DFT results

| Compound | Symmetry | System | Functional | Remark | Result |
|---|---|---|---|---|---|
| rutile stannic oxide | P4₂/mnm, #136 | Ir(Sn), 1-in-8 replacement | DFT-HSE06 | - | unit cell dimension a 4.719 angstrom; unit cell dimension c 3.191 angstrom; doped-site bond distance d_avg, averaged over the 6 nearest neighbours 2.006 angstrom; lattice volume change on a per-atom basis -1.435 % |
| NaVF4 | P21/c | (001) surface, 3.7 Å film | DFT-r2SCAN | - | magnetization M 0.3 Bohr magnetons per atom |
| HfZrC2 | P-3m1 | neutral C vacancy (next to 6 Zr), 36-atom cell | r2SCAN+SOC | - | mean density of states in a window of roughly ±0.4 eV centred on EF 0.141 states/eV per atom |
| tetragonal Li₄O₅U | I4/m, #87 | - | DFT-HSE06 | - | V/N 10 Å³/atom |
| triclinic HgMgSeTe₃Zn₂ | P1, #1 | - | DFT-r2SCAN | - | mh* (harmonic average over directions) 0.243 mₑ; polycrystalline shear modulus in the Voigt-Reuss-Hill approximation 19.08 GPa; Young's modulus (Voigt–Reuss–Hill average) 50.33 GPa; energy of mixing ΔE_mix (reference states: MgHgZn₂Te₄ and MgHgZn₂Se₄, both in space group I4̄) 8.679 meV/atom; VRH Poisson's ratio 0.319; speed of sound (longitudinal, polycrystalline) 3.549 km s⁻¹ |
| tetragonal Co₃Fe₂Mn₂ | I4/mmm, #139 | - | DFT-r2SCAN | - | magnetization M 2.0 Bohr magnetons per atom |
| monoclinic HfSeTe | P2₁/m, #11 | freestanding sheet, 2-layer slab | r2SCAN+rVV10 | - | ionization energy 5.1 eV |
| CdSnO2 | Pm | neutral O vacancy (site 6 of 6), 24-atom cell, from the pure elements | DFT-r2SCAN | doubtful: it includes the strain energy of another functional's geometry | defect formation enthalpy ΔHf 3.1 eV |